Computed values

Task: estimate the HSE06 result for neutral O_i in K2Cd2STe2 (C2/m) (28-atom cell).
Answer: maximum displacement of a host atom from its unrelaxed position 1.434 Å